Computed values

hexagonal Ge3N4 in P6_3/m, isostructural with β-Si3N4, [10-10] tensile strain under uniaxial stress conditions by r2SCAN => shortest Ge-N distance (among the unstrained crystal's neighbours, at the highest stress) 1.85 Å, longest Ge-N distance (among the unstrained crystal's neighbours, at the highest stress) 2.17 Å